With MACE-MPA-0 (machine-learned potential), we obtain for zirconium oxysulfide [F-43m] a wavenumber of the lowest-lying optical phonon at the Brillouin zone centre (negative if imaginary) of -151.9 cm-1.